First-principles data

gas-phase dissociative electron attachment e⁻ + InMe(NMe2) → In(NMe2)⁻ + CH3; B2GP-PLYP-D3(BJ)//ωB97X-D3(BJ) (remark: not checked against measurements); thermochemical threshold at 0 K: 0.58 eV
the gas-phase ion-pair formation e⁻ + RuF6 → RuF5⁺ + F⁻ + e⁻; PBE0-D3(BJ)//ωB97X-D3(BJ) (remark: not checked against measurements); thermochemical threshold at 0 K: 10.62 eV
gas-phase dissociative ionization e⁻ + Mo(cod)(CO) → Mo(CO)⁺ + cod + 2 e⁻, cod: 1,5-cyclooctadiene; B2GP-PLYP-D3(BJ)//ωB97X-D3(BJ) (remark: not checked against measurements); thermochemical threshold at 0 K: 9.62 eV
the gas-phase ion-pair formation e⁻ + AlCl2(dmp) → AlCl2⁻ + dmp⁺ (rearranged) + e⁻, dmp: 3-dimethylaminopropyl; ωB97M-V//ωB97X-D3(BJ) (remark: not checked against measurements); thermochemical threshold at 0 K: 7.37 eV
gas-phase dissociative electron attachment e⁻ + Sn(nBu)Cl3 → Sn(nBu)Cl2 + Cl⁻; B2GP-PLYP-D3(BJ)//ωB97X-D3(BJ) (remark: not checked against measurements); thermochemical threshold at 0 K: 0.23 eV
TiF3⁻ formation by electron attachment to gas-phase TiHF3 with loss of a neutral hydrogen atom; B2GP-PLYP-D3(BJ)//ωB97X-D3(BJ) (remark: not checked against measurements); thermochemical threshold at 0 K: 1.39 eV
VO2⁻ formation by electron attachment to gas-phase VO2Br with loss of a neutral bromine atom; PBE0-D3(BJ)//ωB97X-D3(BJ) (remark: not checked against measurements; the double hybrid and the other functionals disagree); thermochemical threshold at 0 K: 1.56 eV
the gas-phase dissociative ionization e⁻ + GeCl3(NHtBu) → GeCl3⁺ + NHtBu + 2 e⁻; B2GP-PLYP-D3(BJ)//ωB97X-D3(BJ) (remark: not checked against measurements); thermochemical threshold at 0 K: 11.92 eV
electron-attachment-induced cleavage of vapor-phase AsFBr2 into neutral AsFBr and the atomic bromine anion; PBE0-D3(BJ)//ωB97X-D3(BJ) (remark: not checked against measurements); thermochemical threshold at 0 K: -0.54 eV
the gas-phase ion-pair formation e⁻ + AlH2(NEtMe2) → AlH2⁻ + NEtMe2⁺ + e⁻; PBE0-D3(BJ)//ωB97X-D3(BJ) (remark: not checked against measurements); thermochemical threshold at 0 K: 7.63 eV
electron-attachment-induced cleavage of vapor-phase RuO2(OH) into neutral RuO(OH) and the atomic oxygen anion; CCSD(T)//ωB97X-D3(BJ) (remark: not checked against measurements; some of this molecule's thresholds have a large triples correction; a ground state's spin is unsure); thermochemical threshold at 0 K: 3.47 eV
the gas-phase ion-pair formation e⁻ + RhCp(CO)(PH3) → Rh(CO)(PH3)⁺ + Cp⁻ + e⁻; PBE0-D3(BJ)//ωB97X-D3(BJ) (remark: not checked against measurements; a ground state's spin is unsure); thermochemical threshold at 0 K: 8.79 eV
polar dissociation of an isolated CoF(NH2) molecule to CoF⁺ and NH2⁻ by electron impact; r²SCAN-D4//ωB97X-D3(BJ) (remark: not checked against measurements; an electronic state is unsure); thermochemical threshold at 0 K: 11.85 eV
cleavage of the MgH–vinyl bond upon electron attachment to the isolated molecule to give the MgH⁻ anion and C2H3; ωB97M-V//ωB97X-D3(BJ) (remark: not checked against measurements); thermochemical threshold at 0 K: 2.30 eV
reaction Al(AsH3)(g) + e⁻ → Al(g) + AsH3⁺(g) + 2e⁻; B2GP-PLYP-D3(BJ)//ωB97X-D3(BJ) (remark: not checked against measurements); thermochemical threshold at 0 K: 9.89 eV
CFCl⁺ formation from gas-phase CFClI (e⁻ + CFClI → CFCl⁺ + I + 2e⁻); B2GP-PLYP-D3(BJ)//ωB97X-D3(BJ) (remark: not checked against measurements); thermochemical threshold at 0 K: 11.29 eV
ion-pair dissociation of gaseous Pt(CO) into Pt⁻ and CO⁺ by electron impact; r²SCAN-D4//ωB97X-D3(BJ) (remark: not checked against measurements; includes a large, rough spin-orbit shift); thermochemical threshold at 0 K: 15.09 eV
gas-phase dissociative ionization e⁻ + BH(NMe3) → B(NMe3)⁺ + H + 2 e⁻; PBE0-D3(BJ)//ωB97X-D3(BJ) (remark: not checked against measurements; a ground state's spin is unsure); thermochemical threshold at 0 K: 8.81 eV
TaF3⁻ + NH2 channel of dissociative attachment to TaF3(NH2) in the gas phase; r²SCAN-D4//ωB97X-D3(BJ) (remark: not checked against measurements); thermochemical threshold at 0 K: 3.08 eV
gas-phase dissociative ionization e⁻ + BCl3(thf) → BCl3 + THF⁺ + 2 e⁻, thf: tetrahydrofuran; r²SCAN-D4//ωB97X-D3(BJ) (remark: not checked against measurements); thermochemical threshold at 0 K: 9.61 eV
gas-phase dissociative ionization e⁻ + BuPO3H2 → nBu + PO(OH)2⁺ + 2 e⁻, parent molecule: butylphosphonic acid; B2GP-PLYP-D3(BJ)//ωB97X-D3(BJ) (remark: not checked against measurements); thermochemical threshold at 0 K: 11.90 eV
the gas-phase dissociative ionization e⁻ + CF2=CFCH=CH2 → CH2CCFCF2⁺ + H + 2 e⁻, parent molecule: 1,1,2-trifluoro-1,3-butadiene; PBE0-D3(BJ)//ωB97X-D3(BJ); thermochemical threshold at 0 K: 11.83 eV
the gas-phase dissociative ionization e⁻ + AlF3(thf) → AlF2(thf)⁺ + F + 2 e⁻, thf: tetrahydrofuran; r²SCAN-D4//ωB97X-D3(BJ) (remark: not checked against measurements); thermochemical threshold at 0 K: 12.88 eV
the gas-phase dissociative ionization e⁻ + TaHF4 → TaHF3⁺ + F + 2 e⁻; r²SCAN-D4//ωB97X-D3(BJ) (remark: not checked against measurements); thermochemical threshold at 0 K: 13.77 eV
gas-phase ion-pair dissociation e⁻ + MoCl2 → MoCl⁺ + Cl⁻ + e⁻; ωB97M-V//ωB97X-D3(BJ) (remark: not checked against measurements); thermochemical threshold at 0 K: 8.35 eV
the gas-phase dissociative ionization e⁻ + SiOClBr → SiClBr + O⁺ + 2 e⁻; B2GP-PLYP-D3(BJ)//ωB97X-D3(BJ) (remark: not checked against measurements); thermochemical threshold at 0 K: 19.11 eV
gas-phase dissociative electron attachment e⁻ + SnMeBr2 → SnMeBr + Br⁻; PBE0-D3(BJ)//ωB97X-D3(BJ) (remark: not checked against measurements); thermochemical threshold at 0 K: -1.15 eV
gas-phase dissociative ionization e⁻ + Al(OiPr) → Al⁺ + OiPr + 2 e⁻; CCSD(T)//ωB97X-D3(BJ) (remark: not checked against measurements); thermochemical threshold at 0 K: 11.13 eV
the gas-phase dissociative electron attachment e⁻ + CFBr3 → CFBr2⁻ + Br; B2GP-PLYP-D3(BJ)//ωB97X-D3(BJ) (remark: not checked against measurements); thermochemical threshold at 0 K: 0.19 eV
gas-phase ion-pair formation e⁻ + BMe2Br → BMeBr⁺ + CH3⁻ + e⁻; ωB97M-V//ωB97X-D3(BJ) (remark: not checked against measurements); thermochemical threshold at 0 K: 10.99 eV
the gas-phase dissociative ionization e⁻ + S(O)H → SO⁺ + H + 2 e⁻; ωB97M-V//ωB97X-D3(BJ) (remark: not checked against measurements); thermochemical threshold at 0 K: 12.80 eV
gas-phase dissociative ionization e⁻ + CoCl2(py) → CoCl2⁺ + pyridine + 2 e⁻, py: pyridine; B2GP-PLYP-D3(BJ)//ωB97X-D3(BJ) (remark: not checked against measurements); thermochemical threshold at 0 K: 12.00 eV